SeSr3Te2 (P-3m1), T = 600 K; r2SCAN+rVV10; lattice thermal conductivity along the a axis 2.9 W m-1 K-1; κL along b 2.9 W m-1 K-1; lattice thermal conductivity along the c axis 3.3 W m-1 K-1